Computed values

crystal, space group, method, shear modulus of elasticity [GPa], E-modulus [GPa], measured
Li4BeO3, P-1, r2SCAN, 65, 156, -
Mg₂CdZn₂S₅, "Pm, no. 6", r2SCAN, 25, 66, -
Mo12FeSi3, Pmmm, r2SCAN, 133, 341, -
La₃CTe, "Pnma, no. 62", PBEsol, 24, 63, -
L21 Ru₂VGe, -, r2SCAN+rVV10, 124, 321, -
Pt14CuGe, P2, r2SCAN, 44, 125, -
V₅ReSi₂, "P-4m2, no. 115", r2SCAN, 140, 350, -
Ta, P2/m, r2SCAN, 55, 151, "Ta (Im-3m): shear modulus 70 GPa; Ta (bcc, Im-3m): Young's modulus 186.33 GPa"
Tl₂SnAs₂O₆, "P-3m1, no. 164", r2SCAN+rVV10, 21, 54, -
CsCuMoO₄, "I-4, no. 82", r2SCAN+U, 9, 25, -
Ru₄TeSe₇, "Pm, no. 6", r2SCAN+rVV10, 88, 219, -
LiAlS₂, "I-42d, no. 122", r2SCAN, 25, 63, -
Na₂PtCuSn₂, "Cccm, no. 66", r2SCAN, 27, 69, -
AgCuCdGaS₄, "I-4, no. 82", r2SCAN, 18, 49, -
InAl₂As₃, "Cc, no. 9", r2SCAN+rVV10, 39, 98, -
Ti5Ge3, I4/mcm, PBEsol, 75, 191, -
Mg₄Rh₆CuAs₆, "Im-3m, no. 229", r2SCAN, 51, 134, -
W₂NiRhB₂, "Pmn2₁, no. 31", r2SCAN, 157, 407, -
CsSc₁₉C₁₄, "I4/m, no. 87", r2SCAN, 68, 169, -
Tl₂Ge₃S₄, "P-3m1, no. 164", r2SCAN+rVV10, 24, 60, -
KTl3Bi2O2(BO3)2, P1, r2SCAN, 11, 29, -
MgIr₅PtZnGa₄, "Imm2, no. 44", r2SCAN, 93, 244, -
V₂RuPd, "P4/nmm, no. 129", r2SCAN, 79, 210, -
SbO(AsO₄), "C2/c, no. 15", r2SCAN+rVV10, 44, 112, -